Simulation summary

Within r2SCAN+rVV10, amorphous SiAlZrOxNy (Si:Al:Zr = 60:32:8, O:N = 49:51) (remark: a learned potential made the glass) is found to have a clamped-ion relative permittivity of 3.55 and a static dielectric constant of 8.68.
amorphous As₄₄Ge₂₅Se₃₁ was studied in r²SCAN (remark: a learned potential made the glass), where its static dielectric constant equals 13.675.
amorphous Ge38Si14Se33.1S14.9 was studied in r2SCAN+D3 (remark: a learned potential made the glass), where its formation energy per atom (ΔE_f) equals -0.191 eV per atom.
Within r2SCAN+rVV10, amorphous Ti₀.₇₂Si₀.₂₈O₂ (remark: a learned potential made the glass; this method failed its lab check; its conductivities tend to be low) is found to have an Allen-Feldman thermal conductivity at 300 K of 1.03 W/mK and a thermal diffusivity κ/(ρc) at 300 K of 0.448 mm²/s.